* C$_2$H$_7$ClN$_4$S (P2$_1$/c): r2SCAN+rVV10 electric field gradient (EFG) V$_{zz}$ at sulfur nuclei 20.7 ×10²¹ V/m², quadrupole asymmetry parameter for sulfur 0.79, absolute value of the nuclear quadrupole coupling constant of sulfur 34.8 MHz, highest-frequency S NQR line 19.1 MHz, electric field gradient (EFG) V$_{zz}$ at chlorine nuclei -1.90 ×10²¹ V/m², quadrupole asymmetry parameter for chlorine 0.79
* Zn2SnTe4 (P-42m): r2SCAN+rVV10 electric field gradient (EFG) V$_{zz}$ at tellurium nuclei 42.0 ×10²¹ V/m², quadrupole asymmetry parameter for tellurium 0.58
* Rb$_6$OSI$_2$ (Fm$\bar{3}$m): r2SCAN+rVV10 electric field gradient (EFG) V$_{zz}$ at iodine nuclei 0.00 ×10²¹ V/m²
* cesium neptunium tin selenide (Cs$_2$Np$_2$SnSe$_6$) (C2/m): r2SCAN+rVV10 electric field gradient (EFG) V$_{zz}$ at cesium nuclei -10.5 ×10²¹ V/m², quadrupole asymmetry parameter for cesium 0.20, absolute value of the nuclear quadrupole coupling constant of cesium 0.875 MHz, highest-frequency Cs NQR line 0.187 MHz, electric field gradient (EFG) V$_{zz}$ at tin nuclei -1.54 ×10²¹ V/m², quadrupole asymmetry parameter for tin 0.39
* francium lithium palladium fluoride (Fr$_2$LiPd$_3$F$_{12}$) (R$\bar{3}$m): DFT (r2SCAN) electric field gradient (EFG) V$_{zz}$ at francium nuclei 2.93 ×10²¹ V/m², quadrupole asymmetry parameter for francium 0.31, electric field gradient (EFG) V$_{zz}$ at lithium nuclei 0.011 ×10²¹ V/m², quadrupole asymmetry parameter for lithium 1, absolute value of the nuclear quadrupole coupling constant of lithium 0.011 MHz, highest-frequency Li NQR line 0.006 MHz
* Mo2Al13 (P-1): DFT (r2SCAN) electric field gradient (EFG) V$_{zz}$ at molybdenum nuclei 4.34 ×10²¹ V/m², quadrupole asymmetry parameter for molybdenum 0.81, absolute value of the nuclear quadrupole coupling constant of molybdenum 2.31 MHz, highest-frequency Mo NQR line 0.630 MHz
* intermetallic Ca$_3$Hg$_2$In (P4/mmm): DFT (r2SCAN) electric field gradient (EFG) V$_{zz}$ at indium nuclei -5.09 ×10²¹ V/m², quadrupole asymmetry parameter for indium 0.00, absolute value of the nuclear quadrupole coupling constant of indium 95.1 MHz, highest-frequency In NQR line 15.8 MHz
* IrCu3Zn (P21/m): DFT (r2SCAN) electric field gradient (EFG) V$_{zz}$ at zinc nuclei -6.15 ×10²¹ V/m², quadrupole asymmetry parameter for zinc 0.26, absolute value of the nuclear quadrupole coupling constant of zinc 18.2 MHz, highest-frequency Zn NQR line 5.37 MHz
* ScCoNi2Ga4 (R-3m): DFT (r2SCAN) electric field gradient (EFG) V$_{zz}$ at scandium nuclei 0.43 ×10²¹ V/m², quadrupole asymmetry parameter for scandium 0.00, absolute value of the nuclear quadrupole coupling constant of scandium 2.31 MHz, highest-frequency Sc NQR line 0.495 MHz, electric field gradient (EFG) V$_{zz}$ at cobalt nuclei 0.04 ×10²¹ V/m², electric field gradient (EFG) V$_{zz}$ at nickel nuclei 0.57 ×10²¹ V/m²
* SrCo$_2$(AsO$_4$)$_2$ (R$\bar{3}$): r2SCAN+U electric field gradient (EFG) V$_{zz}$ at strontium nuclei 2.86 ×10²¹ V/m², quadrupole asymmetry parameter for strontium 0.00, absolute value of the nuclear quadrupole coupling constant of strontium 21.1 MHz, highest-frequency Sr NQR line 3.51 MHz, electric field gradient (EFG) V$_{zz}$ at cobalt nuclei 10.5 ×10²¹ V/m², quadrupole asymmetry parameter for cobalt 0.00
* CaZnOS (Pnma): DFT (r2SCAN) electric field gradient (EFG) V$_{zz}$ at sulfur nuclei -4.32 ×10²¹ V/m², quadrupole asymmetry parameter for sulfur 0.60, absolute value of the nuclear quadrupole coupling constant of sulfur 7.25 MHz, highest-frequency S NQR line 3.83 MHz
* TiNbO4 (P-1): r2SCAN+U electric field gradient (EFG) V$_{zz}$ at titanium nuclei 5.20 ×10²¹ V/m², quadrupole asymmetry parameter for titanium 0.23, absolute value of the nuclear quadrupole coupling constant of titanium 31.1 MHz, highest-frequency Ti NQR line 6.62 MHz, electric field gradient (EFG) V$_{zz}$ at niobium nuclei 7.62 ×10²¹ V/m², quadrupole asymmetry parameter for niobium 0.13